Simulation summary

luzonite Ga3AlAs4 in P-43m, P on As's site, an ordered alloy, in the growth that favours it most, with chemical potentials relative to the elements of -0.24 eV for P and 0 eV for As by r²SCAN with HSE06 band edges (remark: not checked against measurements) -> charge-state 0 formation energy (EF at the VB maximum) 0.12 eV, formation energy ΔEf with the Fermi level at the center of the bandgap 0.12 eV
pristine (010) facet of β-phase Ga₂O₃, surface Ga atom (bonded to 3 O, and to C of the adsorbate; 0.1 Å above the adsorbate-free surface's top heavy atom) beside reacted AlMe2Cl (split into CH3AlCl (on Ga and O) and CH3 (on Ga)), adsorbed at an areal density of 0.73/nm² by HSE06 ΔSCF on r²SCAN+rVV10 geometries (remark: its lab check passed, but had no case like this; the surface is metastable, as it has a lower form; other products may be lower) -> Ga 2p3/2 core-level shift with respect to the substrate line -0.32 eV
amorphous oxide of In and Zn in the atomic ratio 1:1, O atom (bonded to 2 In and 2 Zn; 3.35 Å from the defect) (the higher in shift of 2 such) at an O vacancy (charge 0; the missing O was bonded to 1 In and 2 Zn; nearest metals Zn at 1.7 Å, In at 1.8 Å, Zn at 2.3 Å, Zn at 3.4 Å and Zn at 3.5 Å) by r²SCAN (remark: not checked against measurements; a learned potential made the glass; the structure isn't a minimum in HSE06; with the core hole its sign may differ) -> O 1s XPS binding energy shift (initial-state approximation) referenced to the mean of all O sites in the defect-free film 0.34 eV, O 1s binding energy shift without final-state effects, relative to the same atom in the absence of the defect 0.17 eV
amorphous oxide of In and Ga in the atomic ratio 1:5, O atom (bonded to 3 Ga; 3.99 Å from the defect) at interstitial H (charge -1; as a hydroxyl; nearest metals Ga at 2.4 Å, Ga at 2.6 Å, Ga at 2.7 Å, Ga at 2.7 Å and Ga at 2.8 Å) by HSE06 on r²SCAN geometries (remark: such values missed their lab check; a learned potential made the glass; metals trap two of the electrons, and in HSE06 such forms are almost never as stable as charge +1) -> ¹⁷O quadrupolar coupling constant C_Q 5.85 MHz
clean TiO₂(110) (rutile), etch step *TiF + HF(g) → *TiF-F + H (on 1 O) (HF splitting its H-F bond; once the site has reacted with 1 HF), lateral cell area of 1.15 nm² by r²SCAN+rVV10 (remark: sensitive to the slab's thickness) -> q_Bader(Ti, reacting atom) at the TS 2.39 e, q_Bader(O, reacting atom) at the TS -1.11 e, q_Bader(F, reacting atom) at the TS -0.77 e, q_Bader(H, reacting atom) at the TS 0.73 e
Nb_ad on free-standing ML 2H-MoS₂ by dielectric-dependent range-separated hybrid r²SCAN (remark: a charge is only barely stable) -> maximum stable defect charge q_max 2 e, most negative thermodynamically stable charge -1 e
Si(100)-(2×1), with one H on each dimer atom, reaction Si-H* + Ge(OEt)4 → Si-Ge(OEt)3* + EtOH (ligand exchange on a hydrogen-ended surface), 1.18 nm² cell by r²SCAN+rVV10 (remark: crowded by its periodic images) -> change in the slab's outward dipole per supercell on going from the initial surface to the saddle point 0.71 e Å, Hirshfeld partial charge of the reacting Si at the TS -0.06 e, Hirshfeld partial charge of the reacting H at the TS 0.06 e, Hirshfeld partial charge of the reacting Ge at the TS 0.60 e, Hirshfeld partial charge of the reacting O at the TS -0.12 e
tetragonal ordered In0.5Al0.5P in P-4m2, tetragonal, erbium-for-indium substitution by DD-RSH-CAM -> sole stable charge state 0.00 e
GaSb:Ca (F-43m, N_Ca = 5.5×10²⁰ cm⁻³, 3.12% of Ga sites), neutral dopants repeated periodically, r2SCAN-rVV10 lattice constants of the undoped host, site symmetry 3m, SOC neglected by LAK on r²SCAN geometries (remark: not checked against measurements; another form is close in energy, and other methods may prefer it) -> doping shift ΔEv of the lowest-energy component of the split VB edge 0.110 eV, weight of the lowest split VBM level in the spectral function 46 %, doping-induced shift of the second-lowest sublevel of the split valence band edge 0.157 eV, share of the valence-band-edge spectral weight in the second-lowest split level 41 %
amorphous 10:1:1 indium-gallium-zinc oxide, O atom (bonded to 2 In and 1 Ga; 3.17 Å from the defect) at interstitial H (charge -1; as a hydroxyl; nearest metals In at 2.5 Å, In at 2.7 Å, In at 2.8 Å, Ga at 2.8 Å and Ga at 2.9 Å) by r²SCAN (remark: such values missed their lab check; a learned potential made the glass; it may ionize in a larger cell; metals trap two of the electrons, and in HSE06 such forms are almost never as stable as charge +1) -> ¹⁷O quadrupolar coupling constant C_Q -4.24 MHz, asymmetry parameter of the nuclear quadrupole interaction 0.49
wurtzite gallium mononitride in P6₃mc, Cd_Ga–Mg_Ga complex, charge 0, spin 1, about Cs symmetry, nucleus: Ga with 4 N at 1.92 to 1.94 Å, 1.92 Å from the atom with the most spin, mean of 2 alike by DD-PBE0 on HSE06 geometries -> e²qQ/h for ⁶⁹Ga 7.76 MHz, atomic spin population (Voronoi partitioning) -0.005 electrons
3C-SiC in F-43m, P on Si's site next to a vacancy of C, 3C polytype, charge 0, spin 1/2, about Cs symmetry, nucleus: C with 4 Si at 1.87 to 1.88 Å, 1.87 Å from the atom with the most spin by r²SCAN on HSE06 geometries -> atomic spin population (Voronoi partitioning) 0.039 electrons
InAlP₂ (P-4m2) with 1.56% of the P sites occupied by Ge (3.4×10²⁰ cm⁻³), ordered alloy, periodically repeated neutral dopants, lattice constants fixed at the undoped r2SCAN values, no SOC by r²SCAN (remark: not checked against measurements) -> shift due to doping of the lowest-energy minority-spin level arising from the splitting of the valence band maximum (VBM) -0.257 eV, spectral weight of the lowest-lying minority-spin level derived from the valence-band edge 8 %, minority-spin VB edge shift (doped − undoped), second-lowest split level -0.083 eV, spectral weight of the 2nd-lowest sublevel of the split VB edge for minority spin 38 %, doping shift of the third-lowest component of the split valence band edge, minority spin 0.095 eV, minority-spin VB-edge spectral weight in the third-lowest split level 41 %
amorphous 1:4:1 indium-gallium-zinc oxide, O atom (of a hydroxyl; neighbours Ga at 1.85 Å (which has 4 O), In at 2.22 Å (6 O); H at 0.969 Å; 0.97 Å from the defect) at interstitial H (charge +1; as a hydroxyl; nearest metals Ga at 2.5 Å, In at 2.7 Å, Ga at 2.8 Å, In at 3.1 Å and Ga at 3.2 Å), 1 eV line broadening, absolute energy scale set by the measured peak of ZnO by r²SCAN with half a core hole (remark: such values missed their lab check; a learned potential made the glass) -> onset energy of the oxygen K-edge NEXAFS spectrum at the 0.25 Mb level 534.15 eV, O K-edge XAS centroid (528–548 eV) 540.24 eV, X-ray energy at which the O K-edge absorption has its only peak 539.3 eV
outward diffusion of H at the Al/Ir-terminated IrAl(110) surface, the most weakly bound atom of an adsorbed layer of 9.8 H atoms/nm² (5 per cell), with the others left on the surface, from its most stable site up to 2.15 Å deep to that on the surface by RPBE on rescaled rev-vdW-DF2 geometries (remark: not checked against measurements; the saddle leads to a state with another adatom moved; not the effective barrier, as the route passes a lower minimum that would trap the atom) -> energy of the saddle point relative to the starting site, without zero-point energy 0.12 eV
2-atom cluster of rhenium on an α-cristobalite SiO₂(101) slab terminated with 4.9 single silanols nm⁻², unreacted with the surface by r²SCAN+rVV10 (remark: this method missed its lab check; rests on an intact structure that is metastable against reacting with the surface) -> total energy difference, heaped or upright configuration minus flat-lying configuration -0.22 eV